Simulation summary

formula, case, functional, remark, site-projected s spin magnetisation (PAW sphere) [electrons], on-site p spin magnetisation within the PAW radius [electrons]
a-InGaZnO₄ (cooling rate 3 K/ps), "O atom (neighbours Ga at 1.86 Å (which has 3 O), In at 2.12 Å (6 O), In at 2.16 Å (6 O), In at 2.37 Å (6 O); 2.91 Å from the defect) at an O vacancy (charge +1; the missing O was bonded to 1 In, 1 Ga and 2 Zn; nearest metals Ga at 1.9 Å, Zn at 2.0 Å, Zn at 2.3 Å, In at 2.5 Å and Zn at 3.0 Å)", HSE06 on r2SCAN geometries, a learned potential made the glass; this form is never the stable one in HSE06, 0.006, 0.051